Crystal	Space group	Method	Effective mass of electrons [m_e]
Cs4RbCuO2Se	P4/mmm, tetragonal	r2SCAN+rVV10	0.64
Rb6SeBr2Cl2	C2/m, monoclinic	r2SCAN+rVV10	0.53
C13H10BF2N3	Cc, monoclinic	r2SCAN+rVV10	3.70
Ca3Tm2UN6	C2/m, monoclinic	DFT (r2SCAN)	4.30